electron-induced heterolysis NbO2(OH) → NbO2⁺ + OH⁻ in the gas phase
functional: CCSD(T)//ωB97X-D3(BJ)
remark: not checked against measurements; some of this molecule's thresholds have a large triples correction
Eth (thermochemical, 0 K): 10.92 eV

SiMe4 adsorbed on chlorinated monoclinic HfO2(-111), with 2.3 terminal Cl and 6.9 bridging Cl per nm², molecular adsorption, coverage 0.76 nm⁻²
functional: rev-vdW-DF2//r²SCAN+rVV10
remark: not checked against measurements
adsorption energy E_ads (negative = exothermic): -0.33 eV

OH-terminated α-cristobalite SiO2(101) bearing 4.9 single Si–OH groups per square nanometer, N atom (in C6H16MoN3; bonded to H and Mo; accepting an H bond from O) of the adsorbed product of the step O-Mo(NtBu)2(NMe2)* → O-Mo(NtBu)(NMe2)(NH)* + Me2C=CH2 (earlier: Mo(NtBu)2(NMe2)2 binds at O-H and loses NMe2 as HNMe2), surface coverage 0.61 nm⁻²
functional: r²SCAN ΔSCF on r²SCAN+rVV10 geometries
remark: not checked against measurements; the product may have lower forms
core-level N 1s binding-energy shift (relative to N bonded to C and Mo in gaseous Mo(NtBu)2(NMe2)2): 0.79 eV
initial-state part of the N 1s shift (relative to N bonded to C and Mo in gaseous Mo(NtBu)2(NMe2)2): 1.01 eV
final-state (screening) part of the N 1s shift (relative to N bonded to C and Mo in gaseous Mo(NtBu)2(NMe2)2): -0.22 eV

gas-phase reaction SiH3Me + NH3 → SiH2Me(NH2) + H2
functional: r²SCAN-D4//PBE0-D3(BJ)
remark: not checked against measurements; the barrier from the reactants' complex may be much higher
ΔH‡ (298 K), one step, relative to separated reactants: 153.1 kJ/mol